First-principles data

* Ag1 Al1 Cd2 S2 Se2 (Cm, #8): r2SCAN+rVV10 ΔHf -0.71 eV atom⁻¹
* B2 CaCd (Pm-3m, #221): r²SCAN ΔHf -0.38 eV atom⁻¹
* Sc4TeS2 (Cmcm): r2SCAN+rVV10 ΔHf -1.62 eV atom⁻¹
* C14 Laves phase TmRu2: r²SCAN ΔHf -0.40 eV atom⁻¹
* F1 Mo1 O4 Tm1 (P21/c, #14): r2SCAN+rVV10 ΔHf -3.14 eV atom⁻¹
* TlAlSiO4 (Pnma): r²SCAN ΔHf -2.71 eV atom⁻¹
* Fe6ZnInN2 (R-3m): r²SCAN ΔHf -0.01 eV atom⁻¹
* In2 Se2 Te1 (I41md, #109): r2SCAN+rVV10 ΔHf -0.58 eV atom⁻¹
* Ti5Sn2 (C2/m): GGA-PBEsol ΔHf -0.33 eV atom⁻¹
* Al2 Ca1 P2 (P63/mmc, #194): r2SCAN+rVV10 ΔHf -0.89 eV atom⁻¹
* Cu1 K2 Nb1 S4 (Fddd, #70): HSEsol ΔHf -1.18 eV atom⁻¹
* ordered Cd0.2Zn0.8Se0.8S0.2 (I-4, #82): HSE06 ΔHf -0.86 eV atom⁻¹